Computed values

With rev-vdW-DF2, we obtain for Mo3Ni2 (C2/m) a density of states N(E) averaged over approximately EF ± 0.2 eV of 0.515 states/eV per atom.

Calculations on O2STi2 (C2, no. 5) with LDA (remark: doubtful: it includes the strain energy of another functional's geometry) yield a formation enthalpy of -2.6 eV per atom.